First-principles data

Task: estimate the one-shot HSE06 on r2SCAN+rVV10 orbitals and geometries result for a free-standing (101) film of 5 cation layers cut from tetragonal (P42/nmc) HfO2 (indexed on a 3.6 × 3.6 × 5.2 Å cell, with 4 H2O taken up on each face per 45 Å² cell) (remark: the same calculation in r2SCAN+rVV10 missed its lab check; the bare film is only metastable; it may have no barrier to the lower form; only metastable).
Answer: average adsorption energy E_ads per H2O molecule, referenced to the clean slab (negative if favourable) -1.039 eV

Q: What does r2SCAN+rVV10 give for a free-standing Hf0.5Zr0.5O2 slab (parent phase: tetragonal P42/nmc, orientation: (112), cation layers: 8) (hkl relative to a 3.6 Å × 3.6 Å × 5.2 Å cell, alternating Hf and Zr cation planes, each surface covered with 5 H2O per 37 Å² cell) (remark: this method missed its lab check; it may have no barrier to the lower form; rough, as the bare film leaves this phase; only metastable)?
A: The average adsorption energy E_ads per H2O molecule, referenced to the clean slab (negative if favourable) is -1.212 eV.